DFT results

In5P4Sb, film with its surfaces parallel to the (010) planes, approx. thickness: 11 Å, orientation: {110} (parent cubic basis), substitution: As for outermost P
functional: HSEsol
ionization potential: 4.91 eV